First-principles data

ZrCoCuAl (F-43m)
functional: r²SCAN
logarithmic volume derivative of the magnetic moment: 1.20
bulk modulus of elasticity: 140 GPa

Bi₃O₃(PO₄) (C2/m)
functional: r²SCAN
hole effective mass along b: 2.3 mₑ
m_h at 5° to [100]: 4.3 mₑ
hole effective mass m_h* at 5° from the (001) normal: 27 mₑ